crystal  case  functional  remark  atomic charge of Al from Bader analysis [e]  net Bader charge of all ligands [e]  outward displacement of the Al atom [Å]  number of bonds still linking the Al atom to the surface
bare α-Al2O3(0001)  top Al atom (originally bonded to 3 O) carrying 3 Cl and 1 TMEDA (the surface has 3 H on its O atoms; TMEDA = tetramethylethylenediamine), 1.37 nm² cell  r2SCAN+rVV10  a state may be metastable  2.48  -2.45  3.56  0.0